First-principles data

Q: What does HSE06 ΔSCF on r2SCAN+rVV10 geometries give for an N atom (bonded to 2 C and Zr; one of 2 alike) of intact adsorbed Zr(NMe2)4 on monoclinic HfO2 (-111) surface after fluorination (18.3 × 10¹⁴ F atoms/cm²) (0.76 nm⁻² coverage) (remark: its lab check passed, but had no case like this; the surface is metastable, as it has a lower form; a bond of the surface opens)?
A: The N 1s BE (vs. E_vac of the adsorbate-free surface, one-point calibration to experiment) is 404.48 eV.

Task: estimate the PBEsol ΔSCF on r2SCAN+rVV10 geometries result for a C atom (in C2HF3O2; bonded to 3 F and C) of reacted CF3COOH (turned into C3H4F3O2 (with CH3 from the slab, on Si)) on a-SiO2 with 2.1 OSiMe3/nm² and 2.1 OH/nm² (0.69 nm⁻² coverage) (remark: not checked against measurements; one small patch, and a learned potential made the glass; the surface is metastable, as it has a lower form; other products may be lower).
Answer: C 1s BE shift (reference: C attached to C and 3 F in CF3COOH vapor) -2.10 eV